[r²SCAN on HSE06 geometries] β-Si3N4, substitutional Ti on the Si site, charge -1, spin 1/2, about Cs symmetry, nucleus: N with 2 Si at 1.67 Å and 1 Ti at 1.94 Å, 1.94 Å from the atom with the most spin (remark: in a test radical the isotropic part was over 25% off the all-electron value): isotropic ¹⁴N hyperfine coupling a = -3.58 MHz, axial ¹⁴N hyperfine coupling b (A∥ = a + 2b) = -0.71 MHz